Simulation summary

- SrV<sub>2</sub>SbO<sub>8</sub> (C2/m, monoclinic): r2SCAN+U compression modulus 53 GPa
- RbTlTiO<sub>3</sub> (Cmcm, orthorhombic): r2SCAN + SOC spin-orbit-induced spin splitting in the valence band 0.00 meV, valence-band linear Rashba/Dresselhaus spin-splitting coefficient 0.00 eV Å, spin-splitting energy ΔE (CB) 0.00 meV, spin-splitting coefficient α<sub>CB</sub> 0.00 eV Å
- Sc3RhPdPtGa3 (P-6): r2SCAN meta-GGA L* 77, colour parameter a* -4, CIE b* 6, colour coordinate C* (CIELAB) 7
- ScHfPdCu (F-43m): r2SCAN meta-GGA unscreened free-carrier plasma energy ħω_p 4.42 eV, energy of the lowest-lying plasmon 12.78 eV, localised surface plasmon Q factor (−ε<sub>1</sub>/ε<sub>2</sub>) for 633 nm light 0.64, percentage of solar radiation absorbed by an opaque slab 40 %, VLT (10 nm film) 54 %, average imaginary part of the interband relative permittivity (800–2500 nm) 30
- HgNiOsO<sub>6</sub> (P312, trigonal): r2SCAN+U Os–O nearest-neighbor distance 1.86 Å, Ni–O nearest-neighbor distance 2.01 Å, Hg–O nearest-neighbor distance 2.34 Å
- FePa2GeO8 (Cmmm): r2SCAN+U CBM effective mass 6.70 mₑ
- Hf (P6<sub>3</sub>/mmc, hexagonal): r2SCAN meta-GGA ε″ (interband, 3 eV) 13, ε″ (interband, 5 eV) 8.0
- ordered Sr<sub>0.8</sub>Ca<sub>0.2</sub>Te (I4/mmm, tetragonal): r2SCAN+rVV10 Pugh's ductility index (B/G) 1.57, longitudinal wave velocity 3.82 km/s, transverse wave speed c<sub>T</sub> 2.25 km/s, v<sub>m</sub> 2.49 km/s, Debye temperature 224 K, minimal lattice thermal conductivity (k<sub>min</sub>) 0.42 W m⁻¹ K⁻¹
- RuIr6Cu (P4/mmm): r2SCAN meta-GGA ε″ (interband, 3 eV) 17, ε″ (interband, 5 eV) 6.8
- Na<sub>3</sub>AlAs<sub>2</sub> (Ibam, orthorhombic): r2SCAN shifted to the HSE06 gap index of refraction along a at a wavelength of 589 nm 3.11, n<sub>b</sub>(589 nm) 3.16, refractive index along the c axis at 589 nm 3.17
- BaYbPBr (R3m): r2SCAN+rVV10 volume-normalized absorption cross section of a small nanosphere in water (400–700 nm) 7.7 μm²/μm³, volume-normalized absorption cross section of a small nanosphere in water (700–1350 nm) 4.9 μm²/μm³
- ZrNbAlC (P6<sub>3</sub>mc, hexagonal): r2SCAN meta-GGA ρλ along the worst axis 20.7 ×10⁻¹⁶ Ω m²